Calculated properties

B20 NiSi, (001) surface plane, 4.5 Å film; SevenNet-0 (machine-learned potential); surface energy: 0.7 J/m2
Na8HfO6 (R-3); DFT (PBE); mean electron mass: 0.36 m_e
monoclinic PtPdSe2S2 (P21/c), (001) surface plane, 8.4 Å film; DFT (PBEsol); surface energy: 0.7 J/m2
BeGePAs (R3m), (11-20) surface, 9.4 Å film; DFT (PBEsol); mean distance to the nearest neighbour: 2.221 Å; distance between the film's outermost nuclei: 8.139 Å; shortest distance between two atoms: 2.146 Å
tetragonal SnSi7 (P-4m2); DFT (PBE); lattice constant a: 3.964 Å; lattice constant c: 11.25 Å
beta-NaFeO2-type MgSiN2; r2SCAN meta-GGA; calculated widest gap near the Fermi level: 4.719 eV; calculated gap between filled and empty levels: 4.719 eV; vs experiment: band gap 5.6 eV (X-ray emission and absorption)
hexagonal MnZn3 (P63/mmc), (0001) surface plane, 8.7 Å film; vdW-DF; largest spin moment on one atom: 3.864 μB
ScAl3 (P4/mmm), Ge substituting for Al (site 1 of 2), under -1.5% of biaxial strain in the (001) plane, 16.7% Ge; DFT (PBE); density of states within about 0.4 eV of the Fermi level: 0.422 states/eV per atom
monoclinic SnPtS4 (C2/m), nanosheet, 2 layers; PBE+D3(BJ); cleavage energy: 0.4 J/m2
rhombohedral InGaAsSb (R3m), (11-20) surface plane, 6.6 Å film; PBEsol+D3(BJ); ionization energy: 4.8 eV
hexagonal RuIr (P-6m2); DFT (PBE) (remark: doubtful: it includes the strain energy of another functional's geometry); energy of formation: 0.0 eV/atom
orthorhombic La2PtAu (Amm2); DFT (PBEsol); density of states within about 0.4 eV of the Fermi level: 0.775 states/eV per atom
SrIn2Al2 (Imm2), (100) surface, 7.1 Å film; r2SCAN+rVV10; work function: 4.0 eV
rhombohedral Al2PAs (R3m), (11-20) surface plane, 5.9 Å film; PBE+D3; electron affinity: 5.1 eV
trigonal Al2GaP3 (P3m1); DFT (PBE); calculated widest gap near the Fermi level: 1.606 eV; calculated gap between filled and empty levels: 1.606 eV
hexagonal GaS, nanosheet, 3 layers; PBE+D4; cleavage energy: 0.4 J/m2